Simulation summary

[r2SCAN+SOC] TiWN (110) surface [I4_1md], 7.4 Å slab: surface energy = 3.1 J/m²
[GAM] RhCu2In [I-4m2], (100) surface, 5.8 Å film (remark: doubtful: it includes the strain energy of another functional's geometry): surface energy = 1.4 J/m²
[HSE06] Ti6RhCu (100) surface [I4/mmm], 6.4 Å slab (remark: doubtful: it includes the strain energy of another functional's geometry): surface energy = 2.0 J/m²
[PBEsol] La2NiAl4Ge2 (100) surface [I4/mmm], 8.5 Å slab: surface energy = 1.2 J/m²
[LDA] Cu2In2Sb (100) surface [C2/m], 12.9 Å slab (remark: doubtful: it includes the strain energy of another functional's geometry): surface energy = 0.6 J/m²
[HISS] Rb2AgCl7 (100) surface [C2/m], 10.0 Å slab (remark: doubtful: it includes the strain energy of another functional's geometry): surface energy = 0.1 J/m²
[PBEsol] Zr4WZn3 (110) surface [P4/mmm], 4.7 Å slab: surface energy = 1.9 J/m²
[PET-OMat-S (machine-learned potential)] ThCl4 (100) surface [I4_1/a], 9.7 Å slab: surface energy = 0.1 J/m²